{"compound": "wurtzite GaN", "space_group": "P6₃mc, hexagonal", "system": "S atom occupying a N lattice site paired with a Cd atom occupying a Ga lattice site, charge +1, spin 1/2, about C1 symmetry, nucleus: Ga with 4 N at 1.93 to 1.95 Å, 1.95 Å from the atom with the most spin, the higher in isotropic coupling's size of 2 such", "method": "r2SCAN on HSE06 geometries", "⁶⁹Ga quadrupole coupling constant [MHz]": 7.23, "spin-up minus spin-down electron count in the atom's Voronoi cell [electrons]": -0.004}
{"compound": "beta-Ga₂O₃", "system": "Mn atom occupying a Ga lattice site, charge -1, spin 5/2, on the Ga site with 6 O at a mean 2.00 Å, about Cs symmetry, nucleus: Ga with 6 O at 1.89 to 2.10 Å, 3.05 Å from the atom with the most spin, mean of 2 alike", "method": "PBEsol on HSE06 geometries", "⁶⁹Ga quadrupole coupling constant [MHz]": -6.25, "spin-up minus spin-down electron count in the atom's Voronoi cell [electrons]": 0.004}
{"compound": "α-Al₂O₃", "space_group": "R3̄c, rhombohedral", "system": "Zn atom occupying an Al lattice site paired with a Ga atom occupying an Al lattice site, charge 0, spin 1/2, about C1 symmetry, nucleus: Ga with 6 O at 1.89 to 2.09 Å, part of the defect, 4.26 Å from the atom with the most spin", "method": "PBEsol on HSE06 geometries", "remark": "HSE06, which gave the structure, may spread the hole too far", "⁶⁹Ga quadrupole coupling constant [MHz]": 8.89, "spin-up minus spin-down electron count in the atom's Voronoi cell [electrons]": -0.001}
{"compound": "monoclinic ZrO₂", "space_group": "P2₁/c, monoclinic", "system": "Ga atom occupying a Zr lattice site, charge +1, spin 1, about C1 symmetry, nucleus: Ga with 5 O at 1.89 to 2.13 Å, part of the defect, 2.13 Å from the atom with the most spin", "method": "HSE06 hybrid DFT", "remark": "a lower, rearranged state exists", "⁶⁹Ga quadrupole coupling constant [MHz]": 24.9, "EFG asymmetry parameter η": 0.84, "spin-up minus spin-down electron count in the atom's Voronoi cell [electrons]": -0.010, "s-projected spin magnetization within the atom's PAW sphere [electrons]": -0.006, "PAW-sphere p spin population of the atom [electrons]": -0.009, "integrated d spin density inside the atomic PAW sphere [electrons]": 0.001}